Simulation summary

1. the reaction ZrBr4(g) + 2 SiHCl3(g) + 4 H2(g) → ZrSi2(s) + 4 HBr(g) + 6 HCl(g): optB88-vdW//rev-vdW-DF2 (remark: this method missed its lab check, putting depositions too far uphill) electronic reaction energy 8.69 eV, reaction free energy with each gas at 1 bar (200 °C) 6.65 eV, reaction free energy with each gas at 1 bar (300 °C) 6.24 eV, reaction free energy with each gas at 1 bar (400 °C) 5.84 eV
2. amorphous oxide with a metal composition of In:Ga:Zn = 2:3:1, O atom (bonded to 1 Ga and 2 Zn; 3.53 Å from the defect) at an O vacancy (charge 0; the missing O was bonded to 1 In and 2 Ga; nearest metals In at 1.3 Å, Ga at 1.8 Å, Ga at 2.4 Å, In at 3.3 Å and Zn at 3.5 Å): LAK on r2SCAN geometries (remark: such values missed their lab check; a learned potential made the glass) quadrupole coupling C_Q of ¹⁷O 4.42 MHz